Simulation summary

With LDA, we obtain for zinc oxide (space group #216) an energy difference ΔE with respect to the wurtzite phase of 5.16 meV atom⁻¹.

With Stillinger-Weber (force field), we obtain for zinc-blende cadmium sulphide an energy difference ΔE with respect to the wurtzite phase of 0.00 meV atom⁻¹.

Calculations on rock-salt CdTe (space group Fm-3m) with MS2 (remark: doubtful: it includes the strain energy of another functional's geometry) yield an energy difference ΔE with respect to the wurtzite phase of 128.5 meV atom⁻¹.

With LDA, we obtain for silicon carbide (space group #194) (remark: doubtful: it includes the strain energy of another functional's geometry) an energy difference ΔE with respect to the wurtzite phase of 721.8 meV atom⁻¹.

Calculations on zinc-blende boron nitride with r²SCAN+rVV10 yield an energy difference ΔE with respect to the wurtzite phase of -19.53 meV atom⁻¹.

With PBEsol, we obtain for zinc telluride (space group #160) an energy difference ΔE with respect to the wurtzite phase of -4.95 meV atom⁻¹.

Calculations on cadmium selenide (space group #225) with r²SCAN yield an energy difference ΔE with respect to the wurtzite phase of 106.7 meV atom⁻¹.

Calculations on beryllium oxide (space group #136) with Tersoff (force field) yield an energy difference ΔE with respect to the wurtzite phase of 162.8 meV atom⁻¹.

Calculations on rock-salt zinc selenide with WC (remark: doubtful: it includes the strain energy of another functional's geometry) yield an energy difference ΔE with respect to the wurtzite phase of 250.7 meV atom⁻¹.